DFT results

At the GGA-PBEsol level, Ca4FH7 [P-43m] shows a hole effective mass (harmonic mean over directions) of 0.320 m0, a G_H of 34.12 GPa, an isotropic Young's modulus in the Voigt–Reuss–Hill (VRH) scheme of 83.57 GPa, a frequency of the highest optical mode at Γ in the computed cell of 1066 1/cm, a median energy of optical excitations of 5.945 eV and a mixing enthalpy with respect to Fm-3m CaF2 and Fm-3m CaH2 of -0.790 meV atom⁻¹. At the r2SCAN+rVV10 level, a 2D sheet of Ga4SSe3 [C2/m] (number of layers: 3) shows a hole effective mass (harmonic mean over directions) of 5.382 m0. According to GGA-PBEsol, K2PdS2 [Cmc2_1] (remark: doubtful) has a hole effective mass (harmonic mean over directions) of 1.450 m0. At the r²SCAN level, As2Cd2Ra [P-3m1] shows a hole effective mass (harmonic mean over directions) of 0.105 m0. At the rVV10 level, a sheet of In3GaSe3S [Pm] (2 layers) shows a hole effective mass (harmonic mean over directions) of 2.467 m0. According to LDA, Al2Ga2NP3 [Cm] (remark: doubtful: the gap is so narrow that the bands may be inverted) has a hole effective mass (harmonic mean over directions) of 0.249 m0. According to LDA, CdMg2Se4Te2Zn3 [Cm] has a hole effective mass (harmonic mean over directions) of 0.302 m0 and a mixing enthalpy with respect to Cmc21 MgZn2Se2Te and Cmc21 MgCd2Se2Te of 7.612 meV atom⁻¹. According to r²SCAN, Hg2InRbTe4 [I222] has a hole effective mass (harmonic mean over directions) of 1.123 m0. At the HSE12 level, PtS6Sn2 [C2/m] (remark: doubtful) shows a hole effective mass (harmonic mean over directions) of 1.075 m0. According to GGA-PBEsol, Ag2Al6As3PTe4 [Fmm2] has a hole effective mass (harmonic mean over directions) of 0.632 m0 and a mixing enthalpy with respect to P-4m2 AgAl3As2Te2 and P-4m2 AgAl3P2Te2 of 0.707 meV atom⁻¹. According to HISS+SOC, a 2D sheet of S4TeZr [P2/m] (number of layers: 2) has a hole effective mass (harmonic mean over directions) of 0.175 m0. At the AK13 level, Ca6HfS3Se5 [Fmm2] shows a hole effective mass (harmonic mean over directions) of 0.826 m0.